Calculated properties

At the ωB97X-D3(BJ) level, the product complex of the gas-phase ligand exchange Cu(dmap)2 + BCl3 → Cu(dmap)Cl + BCl2OCH(CH2N(CH3)2)(CH3) (doublet; dmap: 1-dimethylamino-2-propoxide) shows a boron–oxygen distance for the bond that the reaction forms of 1.43 angstrom and a MBO of the B–O bond that forms in the reaction of 1.73.

At the B3LYP-D4/C-PCM level, the intermediate for aqueous cleavage of the Sn-O bond in the SnF3-OSn(OH)3 cluster model of SnO2 by HF in the presence of H3O⁺ (3 further explicit waters, etchant at 1 mol/L, its parts already together, a path on which the metal first binds the new group; at this point: with the bond whole and a new group other than water on the metal) shows a length of the Sn–O bond to the leaving group of 2.099 angstrom.

According to r2SCAN, an O atom (bonded to 1 Ga and 2 Zn; 3.21 Å from the defect) at interstitial H (charge +1; as a hydroxyl; nearest metals Ga at 2.4 Å, In at 2.6 Å, Zn at 2.7 Å, Ga at 2.9 Å and Zn at 3.4 Å) in low-density a-InGaZnO4 (ρ = 5.24 g/cm³) (remark: not checked against measurements; a learned potential made the glass; without the cell's charged background, about 0.2 eV higher per unit of positive charge; with the core hole its sign may differ) has an initial-state O 1s core-level binding energy shift relative to the O average in the defect-free film of 0.05 eV and a ΔEB(O 1s, initial state) with respect to the same site in the defect-free cell of -0.02 eV.

According to r2SCAN+rVV10, hydroxylated m-ZrO2(001) [7.5 bridging OH nm⁻², 0.9 OH nm⁻² → F] (1.07 nm² cell) (remark: from a provisional projection) has an average Zr-O back-bond ICOHP before surface modification (bonds that stay intact, surface Zr that receives 1 added F) of -4.35 eV and an average Zr-O back-bond ICOHP after surface modification (unbroken bonds, surface Zr with 1 added F) of -4.41 eV.

At the HSE06 level, the Mg_In–Se_P complex in zinc-blende InP in F-43m, No. 216 (in its lowest form at each charge) shows a lowest principal elastic dipole moment at charge 0 (positive sign: defect expands the lattice) of 1.2 eV, an intermediate eigenvalue of the elastic dipole tensor in charge state 0 (positive for lattice expansion) of 1.8 eV and an elastic dipole tensor, max. principal value (q = 0, > 0 for expansion) of 1.8 eV.

According to r2SCAN+rVV10, ferroelectric orthorhombic (Pca2_1) Hf0.5Zr0.5O2(111) sandwiched between short-circuited Pt(111) electrodes (6 cation planes thick, ordered alloy, fcc Pt strained to fit the film, abrupt single-domain model, polarization counted from cubic fluorite, polarized from bottom to top, with one O vacancy just above cation plane 4 from the bottom (by its place in the cubic fluorite), on a site that is fourfold in the bulk, one per 45 Å², neutral cell) (remark: not checked against measurements; an electrode reconstructed) has a relaxed vacancy–Zr nearest-neighbor distance of 2.37 angstrom, a relaxed vacancy–O nearest-neighbor distance of 2.28 angstrom and a relaxed vacancy–Hf nearest-neighbor distance of 2.30 angstrom.

At the DD-PBE0 on HSE06 geometries level, F on O's site next to Si on Hf's site in HfSiO4 in I41/amd (charge 0, spin 1/2, about C1 symmetry, nucleus: O with 1 Si at 1.60 Å and 1 Hf at 2.15 Å, 2.45 Å from the atom with the most spin) shows an isotropic ¹⁷O hyperfine constant A_iso of -88.2 MHz, an anisotropic ¹⁷O hyperfine coupling constant b (A∥ = a + 2b) of -7.86 MHz, a ¹⁷O nuclear quadrupole coupling e²Qq/h of 2.61 MHz and a N↑ − N↓ in the atom's Voronoi cell of 0.064 electrons.

According to PBE0-D3(BJ)//ωB97X-D3(BJ), the product complex of the gas-phase protolysis Ta(N(CH3)2)5 + H2O2 → Ta(N(CH3)2)4(OOH) + HN(CH3)2 (singlet) (remark: not checked against measurements) has a ΔH_298 with respect to the isolated reactants of -102.8 kJ mol⁻¹.

According to LDA on r2SCAN+rVV10 geometries, the short-circuited TiN(111)/Pca2_1-Hf0.5Zr0.5O2(001)/TiN(111) heterostructure with each electrode terminated by its N plane (8 cation planes thick, ordered alloy, rock-salt TiN strained to fit the film, abrupt single-domain model, polarization counted from cubic fluorite, with 1 O removed for each outermost cation at its top interface, polarized away from the top interface) (remark: not checked against measurements; an electrode reconstructed in the reference capacitor; includes any change in the interface's reconstruction) has an uncorrected oxygen removal energy at the stoichiometric interface with respect to O2 at 0 K of 1.28 eV per O removed.

According to HISS, the N_As–v_As complex in ZB GaAs (net spin 0 μB at charge +1 and 1 μB at charge 0) (remark: one charge is never the lowest (negative U); this method missed its lab check) has a (0/1+) CTL above the VBM of 1.02 eV and a (0/1+) CTL below the CBM of 0.70 eV.

According to harmonic transition-state theory on optB88-vdW//rev-vdW-DF2, the reaction Ir(CH2CHCHCH2)(Cp)* + O* → Ir(CH2CHCCH2)(Cp)* + OH* on Ir(211) (remark: the same calculation in rev-vdW-DF2 missed its lab check on barriers; the barrier may be far too high, as the path may not begin at the reactant's lowest pose) has a log10 of the forward rate coefficient in s⁻¹ per surface site at 200 °C, for unit coverages of the reactants of -4.8, a log10 of the forward rate coefficient in s⁻¹ per surface site at 300 °C, for unit coverages of the reactants of -1.8, a log10 of the forward rate coefficient in s⁻¹ per surface site at 400 °C, for unit coverages of the reactants of 0.4 and a log10 kb (s⁻¹ per site, unit coverages) at 300 °C of -10.0.

At the r2SCAN-D4/SMD//B3LYP-D4 level, Si-N bond breaking by aqueous NH4⁺/HF2⁻ etchant in the Si nitride model cluster Si(NHSiH3)(NH2)2-NHSiH3 (3 further explicit waters, etchant at 1 mol/L, its parts already together, associative path) (remark: this method missed its lab check; the change with temperature is unreliable; probably overstates the barrier, as another protonated group would leave first; ωB97M-V's Si-N barriers are far below those from measured etch rates) shows a log10 of the Eyring rate constant per bond (s⁻¹) at 80 °C and 1 M preassociated etchant of 5.9.

At the HISS level, a substitutional H on an O site in amorphous indium magnesium oxide (In/Mg = 5/1) (mean over sites, Fermi level at the conduction band minimum, against ½O2 and ½H2) (remark: a learned potential made the glass; not checked against measurements) shows a formation energy in charge state +1 of 3.29 eV.

According to PBEsol ΔSCF on r2SCAN+rVV10 geometries, a W atom (in F4W; bonded to 4 F, and to 3 O of the surface) of the adsorbed product of the step WF5* → WF4* + F* (earlier: WF6 dissociates at its bond to F) on bare, unpassivated (0001) surface of the α polymorph of Al2O3 (coverage 0.73 per nm²) (remark: not checked against measurements; the product may have lower forms; less sure, as electrons probably drifted into a level that the hole pulls down; less sure for a transition metal in a compound) has a ΔBE(W 4f7/2) vs. gas-phase WF6 (reference W bonded to 6 F) of -3.63 eV.

According to r2SCAN+rVV10, the band of the O-H stretch of OH bonded to Hf (the higher in wavenumber of 2 such; one mode per cell) at the reacting site after the step Hf-O-H* + Ti(OMe)4 → Hf-O-Ti(OMe)3* + MeOH (earlier: HfCl4 binds at O-H and loses Cl as HCl, then H2O replaces the grafted group's Cl with OH, releasing HCl (three times)) on hydroxylated (101) face of α-cristobalite SiO2 with 4.9 OH nm⁻² present as single silanols (1.6 nm² cell) (remark: the product may have lower forms) has a mean bond length ⟨r⟩ of the stretching bonds of 0.957 angstrom and a Cartesian harmonic force constant k coupling the two atoms along their bond of 52.4 eV/Å².

According to transition-state theory on r2SCAN+rVV10, a single Pd adatom at a close-packed step of Ag(100) (remark: this method missed its lab check on barriers) has a terrace diffusion hop rate per path at 25 °C of 0.028 s⁻¹, a terrace diffusion hop rate per path at 100 °C of 18 s⁻¹, a terrace diffusion hop rate per path at 250 °C of 30000 s⁻¹ and a terrace diffusion hop rate per path at 400 °C of 1.8e+06 s⁻¹.

At the r2SCAN level, a Zn atom (bonded to 4 O; 2.70 Å from the defect) at interstitial H (charge -1; as H on metal; nearest metals In at 1.9 Å, In at 2.0 Å, Zn at 2.7 Å, Ga at 2.9 Å and In at 3.4 Å) in amorphous multicomponent oxide with In, Ga and Zn cations in a mole ratio of 3:1:1 (remark: not checked against measurements; a learned potential made the glass; usually not the lowest form at this charge; without the cell's charged background, about 0.2 eV higher per unit of positive charge; with the core hole its sign may differ) shows an initial-state Zn 1s core-level binding energy shift relative to the Zn average in the defect-free film of -0.42 eV and a ΔEB(Zn 1s, initial state) with respect to the same site in the defect-free cell of 0.06 eV.

According to r2SCAN+rVV10//rev-vdW-DF2, Ti(C6H6)2 on CH3-covered C54 TiSi2(111) (Si-terminated, initially 7.7 CH3/nm²) (1.82 nm² cell) (remark: the same calculation in rev-vdW-DF2 missed its lab check on clean surfaces; the surface itself rearranges) has an Ead (negative = bound) of -0.60 eV.

According to RPBE on rescaled r2SCAN geometries, a free-standing 0.81 nm thick (101) film of Al3Hf in I4/mmm (D022 structure, 9 atomic layers, both faces Al-terminated and cut 0.90 Å above the next Al layer) (remark: not checked against measurements; partly reconstructed from the ideal cut) has an energy per atom relative to the bulk crystal at 0 K (excess atoms referenced to Al metal) of 0.356 eV per atom and an excess energy per unit nominal surface area at 0 K with metallic aluminum as the reference for surplus atoms of 1.32 J/m^2.

At the harmonic transition-state theory on r2SCAN+rVV10//rev-vdW-DF2 level, the reaction RuCp2* → Ru(cyclo[CCHCHCHCH])(Cp)* + H* on Al/Ru-terminated RuAl(110) (remark: the same calculation in rev-vdW-DF2 missed its lab check on barriers; an adsorbate's ring lies on the surface, and has nearly left its metal; the slab's lower magnetic state isn't used) shows a log10 kb (s⁻¹ per site, unit coverages) at 300 °C of -7.5.

According to r2SCAN+rVV10, polar orthorhombic (Pca21) ZrO2 with Nd on 6.25% of the cation sites and compensating vacancies on 1.56% of the O sites ((001) film at -2% biaxial strain, one quasi-random Zr30Nd2O63 cell, uniform polarization reversal through the tetragonal structure) has a mean distance moved by the anions relative to the cations of 0.530 angstrom and a mean effective charge of an anion over its switching displacement of -2.05 e.

According to r2SCAN, an In atom (bonded to 5 O; to 6 O without the defect; 2.43 Å from the defect) at an O vacancy holding two H (charge 0; as two H on metals; the missing O was bonded to 2 In and 1 Zn; nearest metals Zn at 1.9 Å, In at 2.2 Å, In at 2.4 Å, Zn at 3.2 Å and In at 3.4 Å) in amorphous indium-zinc oxide (5:1 In:Zn) (remark: not checked against measurements; a learned potential made the glass; the structure isn't a minimum in HSE06; with the core hole its sign may differ) has an initial-state In 1s core-level binding energy shift relative to the In average in the defect-free film of 0.46 eV and a ΔEB(In 1s, initial state) with respect to the same site in the defect-free cell of 0.49 eV.

According to HSE06 on r2SCAN geometries, a Zn atom (neighbours O at 1.92, 2.01 and 2.03 Å; nearest metal Zn at 2.80 Å; 1.88 Å from the defect) at an O vacancy with one H 2.9 Å away (charge 0; as H on metal; the missing O was bonded to 1 Ga and 3 Zn; the metals nearest to the vacant site are Zn at 1.7 Å, Zn at 1.9 Å, Ga at 3.4 Å, Zn at 3.4 Å and Ga at 3.6 Å) in amorphous gallium-zinc oxide (1:2 Ga:Zn) (remark: not checked against measurements; a learned potential made the glass; the isotropic part lacks core polarization; this form is never the stable one in HSE06) has an isotropic ⁶⁷Zn hyperfine coupling constant of 304 MHz, a principal ⁶⁷Zn hyperfine coupling constant of smallest magnitude of 295 MHz, a zinc-67 principal hyperfine parameter A of intermediate magnitude of 295 MHz and a ⁶⁷Zn hyperfine coupling Azz (largest-magnitude principal value) of 321 MHz.

According to r2SCAN+rVV10, the etch step (*N)2(*NH)SiF + HCl(g) → (*N)2SiClF···*NH2 (HCl adding across the Si-N back bond (to *NH)) on amorphous Si3N4 surface terminated with 4.3 NH2 and 4.3 NH per nm² (at the Si that starts bonded to F at 1.61, N at 1.70, N at 1.78 and N at 1.82 Å, 1.16 nm² cell) (remark: one patch of a glass that a learned potential made; one site of one small amorphous model; other bonds change too; the surface is metastable, as it has a lower form) has a vibrational zero-point correction to the saddle-point energy relative to the infinitely separated reactants of 0.17 eV.